Al2O3(0001) (α phase, clean surface), surface Al atom (bonded to 3 O, and to C of the adsorbate; 0.2 Å above the adsorbate-free surface's top heavy atom) beside intact adsorbed GaEt3, coverage 0.73 × 10¹⁴ cm⁻²; r2SCAN on r2SCAN+rVV10 geometries (remark: at best metastable, as a reacted form is lower); Bader charge of Al (ground state) 2.46 e; Bader charge of Al (with the core hole, counting its charge) 2.89 e
bare RuAl(110) surface, surface Al atom (bonded to 6 Ru and 2 Al, and to O of the adsorbate; level with the adsorbate-free surface's top heavy atom) beside reacted MoO2Cl2 (split into Cl2MoO (on Al and Ru) and O (on Al and Ru)), coverage 1.00 × 10¹⁴ cm⁻²; r2SCAN on r2SCAN+rVV10 geometries (remark: other products may be lower); Bader charge of Al (ground state) 2.02 e; Bader charge of Al (with the core hole, counting its charge) 0.95 e
wurtzite aluminium nitride (space group P6_3mc), Mg-for-Al substitution, charge -1, atom: Al with 4 N at 1.84 to 1.91 Å, 3.1 Å from the defect; DFT (r2SCAN); Bader charge of Al (ground state) 2.40 e; change in the Bader charge of Al (from the perfect crystal) 0.00 e
bare NiAl(110) surface, surface Al atom (bonded to 6 Ni and 2 Al, and to Ga of the adsorbate; 0.2 Å above the adsorbate-free surface's top heavy atom) beside intact adsorbed GaEt3, coverage 1.08 × 10¹⁴ cm⁻²; r2SCAN on r2SCAN+rVV10 geometries (remark: at best metastable, as a reacted form is lower); Bader charge of Al (ground state) 1.71 e; Bader charge of Al (with the core hole, counting its charge) 0.18 e